Computed values

| Compound | Space group | Theory | Net moment [μB per atom] |
|---|---|---|---|
| LaY4Mg | P4/mmm | DFT (r2SCAN) | 0.0 |
| tetragonal Eu2CdZn | No. 123 | DFT (r2SCAN) | 0.0 |
| hexagonal Zr2CrFe3 | No. 194 | DFT (r2SCAN) | 0.0 |
| FeF4 | P21/c | r2SCAN+U+rVV10 | 0.0 |
| Ca3La2Au2 | C2/m | DFT (r2SCAN) | 0.0 |
| hexagonal Zr2CoAl3 | No. 194 | DFT (r2SCAN) | 0.4 |
| trigonal Ba2La3Ti2Nb2O15 | No. 165 | r2SCAN+U | 0.0 |
| tetragonal BaCo2Ge2 | No. 139 | DFT (r2SCAN) | 0.0 |
| monoclinic Ba2ZnGeN | No. 11 | r2SCAN+rVV10 | 0.1 |
| trigonal CuMn2F9 | No. 164 | r2SCAN+U | 0.5 |
| monoclinic Sr3Co2IrO9 | No. 5 | r2SCAN+U | 0.0 |
| CoNiPdPt | I-4m2 | DFT (r2SCAN) | 1.0 |
| tetragonal RuPd12Pt3 | No. 123 | DFT (r2SCAN) | 0.5 |
| tetragonal LiBaNpF8 | No. 82 | DFT (r2SCAN) | 0.2 |
| tetragonal Mn2CuAl3 | No. 123 | DFT (r2SCAN) | 0.0 |
| WCoSi | Pnma | DFT (r2SCAN) | 0.0 |